Calculated properties

With DFT (PBEsol), we obtain for Hf3Zr3Ru4Ir2 (P4/mmm) (1 + 1 superlattice) a formation energy of -0.73 eV/atom.

With rMS-RPBEl, we obtain for CuLiSr2P2 (No. 25) ((1,1) superlattice) a formation energy of -0.83 eV/atom.

Calculations on rock-salt ZnTe (Fm-3m) with SG4 yield a formation energy of -0.16 eV/atom. In the lab, ZnTe (F-43m) shows a formation enthalpy of -28.1 kcal/mol (298 K).

With DFT (PBEsol), we obtain for Ir2FeCr (No. 25) ((1,1) superlattice) a formation energy of -0.19 eV/atom.

Calculations on ZnAlY6Mg4 (No. 10) ((1,1) superlattice) with DFT-LDA (remark: doubtful: it includes the strain energy of another functional's geometry) yield a formation energy of -0.18 eV/atom.

With DFT (r2SCAN), we obtain for Sn2Rh3Ir3 (No. 166) ((2,2) superlattice) a formation energy of -0.10 eV/atom.

Calculations on SnAg2Cu2Sc (No. 115) ((2,2) superlattice) with DFT (PBEsol) yield a formation energy of -0.15 eV/atom.

With hybrid DFT (HSE06), we obtain for GaInRb2As2H2 (No. 156) ((2,2) superlattice) a formation energy of -0.41 eV/atom.

With DFT (r2SCAN), we obtain for VTiB2 (No. 38) ((3,3) superlattice) a formation energy of -0.87 eV/atom.

Calculations on RhZr (No. 65) with DFT-LDA (remark: doubtful: it includes the strain energy of another functional's geometry) yield a formation energy of -0.75 eV/atom.

With hybrid DFT (HSE06), we obtain for AlGaTeSSe (Pc) (2 + 2 superlattice) a formation energy of -0.76 eV/atom.

With AM05, we obtain for Nb2KCsN4 (No. 216) (remark: doubtful: it includes the strain energy of another functional's geometry) a formation energy of -0.75 eV/atom.